Calculated properties

Calculations on tetragonal intermetallic VW5Al2 (P-4m2, tetragonal) with DFT (r2SCAN) yield an electronic density of states N(EF) with SO coupling of 0.33 per eV per atom and a cohesive energy with SOC of 6.35 eV/atom.
Calculations on Ba3AgAu (P-1) with DFT (r2SCAN) yield a ΔEf of -0.42 eV/atom.
With DFT (r2SCAN), we obtain for tetragonal intermetallic YPd8Cu4 (I4/mmm, tetragonal) an average Y Bader charge of 1.88 e, an average Pd Bader charge of -0.31 e and an average Cu Bader charge of 0.15 e.
Calculations on Hf2TiIrAu2Al3 (Amm2) with DFT (r2SCAN) yield a C11 of 238 GPa, a C12 of 129 GPa, a C13 of 127 GPa, a C22 of 219 GPa, a C23 of 112 GPa and a C33 of 235 GPa.
With DFT (r2SCAN), we obtain for tetragonal intermetallic MgRh2Ga2 (P4/mbm, tetragonal) a volume per atom of 14.8 Å^3/atom.
With DFT (r2SCAN), we obtain for orthorhombic intermetallic V5Ru3 (Cmmm, orthorhombic) an optical absorption per unit volume of a small spherical particle in water between 400 and 700 nm of 7.4 μm²/μm³ and an optical absorption per unit volume of a small spherical particle in water between 700 and 1350 nm of 3.0 μm²/μm³.
Calculations on tetragonal barium samarium iron oxide (BaSmFe2O5) (P4/mmm, tetragonal) with r2SCAN+U yield a number of electrons in occupied 2p states per O atom of 5.1 and a DOS-weighted average of E − E_VBM over occupied O 2p states of -4.05 eV.
With DFT (r2SCAN), we obtain for monoclinic lanthanum vanadium nitride (La2V2N5) (C2/m, monoclinic) a L* (CIELAB colour) of 62, a CIELAB a* of -2, a b* of -7 and a C* value in CIELAB color space of 7.
Calculations on orthorhombic intermetallic CaCo2In5 (Immm, orthorhombic) with DFT (r2SCAN) yield a paramagnetic Curie temperature θp of -90 K.
Calculations on cubic francium potassium dysprosium chloride (Fr2KDyCl6) (Fm-3m, cubic) with r2SCAN+rVV10 shifted to the HSE06 gap yield an energy at which direct absorption first reaches 10 per micrometre of 6.80 eV, an optical absorption coefficient for vertical transitions at a wavelength of 589 nm of 0.00 per μm and a maximum theoretical PV efficiency for a 0.5-micrometer-thick absorber (direct absorption only) of 0.0 %.
With DFT (r2SCAN), we obtain for NaRu(PO4)2 (R-3) an average Bader volume per Na atom of 11.3 Å3, an average Bader volume per Ru atom of 9.6 Å3, an average Bader volume per P atom of 2.9 Å3 and an average Bader volume per O atom of 15.6 Å3.
With DFT (r2SCAN), we obtain for hexagonal calcium platinum germanide (Ca2PtGe3) (P6/mmm, hexagonal) a calcium 3d density of states at the Fermi energy per eV per calcium atom of 0.18, a platinum 5d density of states at the Fermi energy per eV per platinum atom of 0.15, a germanium 4s density of states at the Fermi energy per eV per germanium atom of 0.008 and a germanium 4p density of states at the Fermi energy per eV per germanium atom of 0.25.
With DFT (r2SCAN), we obtain for monoclinic potassium gold zirconium sulfide (KAuZrS3) (P21/m, monoclinic) a ΔEf of -1.34 eV/atom.
Calculations on orthorhombic MgFeGeO4 (Imma, orthorhombic) with r2SCAN+U yield a volume per atom of 10.4 Å^3/atom.
With DFT (r2SCAN), we obtain for Pd3AuBi2Sb6 (R-3) a distance between the nearest palladium and antimony atoms of 2.71 Å, a distance between the nearest palladium and bismuth atoms of 2.76 Å and a distance between the nearest gold and antimony atoms of 2.82 Å.
With r2SCAN+U, we obtain for monoclinic Li3Fe2(AsO4)3 (P21/c, monoclinic) an average Li Bader charge of 0.90 e, an average Fe Bader charge of 2.03 e, an average As Bader charge of 2.86 e and an average O Bader charge of -1.28 e.
Calculations on rhombohedral intermetallic CaRuIr2Ga4 (R-3m, rhombohedral) with DFT (r2SCAN) yield a ⟨ε2^inter⟩ (800–2500 nm) of 21.
With r2SCAN+U, we obtain for triclinic CoP3O9 (P-1, triclinic) an electron density-of-states effective mass of 22 mₑ, a conduction-band effective DOS at 300 K of 2.6e+21 per cm³, an energy distance to the next-lowest conduction band with the same spin orientation of 0.00 eV, a hole effective mass of 10 mₑ, a hole density-of-states effective mass of 7.5 mₑ and an effective density of states in the valence band at 300 K of 5.2e+20 per cm³.
Calculations on Ca4Ga2Sn5 (P2/m) with DFT (r2SCAN) yield an average Ca Bader charge of 1.39 e, an average Ga Bader charge of -0.67 e and an average Sn Bader charge of -0.84 e.
With DFT (r2SCAN), we obtain for hexagonal V3AsTe3 (P63/m, hexagonal) an ab-plane hole mass of 1.1 mₑ and a hole effective mass along c of 1.6 mₑ.
With r2SCAN+rVV10, we obtain for monoclinic potassium lanthanum actinium selenide (K3La2AcSe6) (C2/m, monoclinic) a ΔEf of -2.09 eV/atom.
With DFT (r2SCAN), we obtain for MnRh5 (P4/mmm) a volume per atom of 13.7 Å^3/atom.
Calculations on cubic ordered Ba0.125Sr0.875FeO3 (Pm-3m, cubic) with hybrid DFT (HSE06) yield a theoretical single-spin-channel band gap of 1.86 eV.
Calculations on orthorhombic intermetallic Co5NiPt2 (Pbam, orthorhombic) with DFT (r2SCAN) yield a μ_Ni of 0.88 μB and a μ_Pt of 0.33 μB.
Calculations on Fe8Ge2B3 (Pmmn) with DFT (r2SCAN) yield a fractional change in magnetic moment per fractional change in volume of 0.92 and a bulk modulus of elasticity of 183 GPa.
With DFT (r2SCAN), we obtain for Sc3IrGe2 (Pnma) a distance between the nearest iridium and germanium atoms of 2.53 Å and a distance between the nearest scandium and iridium atoms of 2.65 Å.
With DFT (r2SCAN), we obtain for cubic intermetallic Sc6Cu16Al7 (Fm-3m, cubic) a volume per atom of 14.5 Å^3/atom.
With DFT (r2SCAN), we obtain for rhombohedral intermetallic NiPd (R-3m, rhombohedral) a nickel 3d density of states at the Fermi energy per eV per nickel atom of 0.39 and a palladium 4d density of states at the Fermi energy per eV per palladium atom of 0.40.
Calculations on monoclinic neptunium zirconium sulfide (NpZrS4) (C2/m, monoclinic) with r2SCAN+rVV10 yield a magnitude of ms(Np) with SOC of 2.74 μB.
With DFT (r2SCAN), we obtain for orthorhombic intermetallic CoNi2 (Immm, orthorhombic) an average Co Bader charge of 0.18 e and an average Ni Bader charge of -0.09 e.
Calculations on cubic lanthanum copper arsenide (La3Cu3As4) (I-43d, cubic) with DFT (r2SCAN) yield a K/G of 1.78, a longitudinal speed of sound of 4.51 km s⁻¹, a transverse acoustic velocity of 2.56 km s⁻¹, an average sound velocity of 2.84 km s⁻¹, a Debye temperature TD of 307 K and a minimum phonon thermal conductivity of 0.70 W/(m K).
With r2SCAN+U, we obtain for monoclinic CuV2(PO4)3 (C2, monoclinic) a distance between the nearest phosphorus and oxygen atoms of 1.51 Å, a distance between the nearest vanadium and oxygen atoms of 1.86 Å and a distance between the nearest copper and oxygen atoms of 2.09 Å.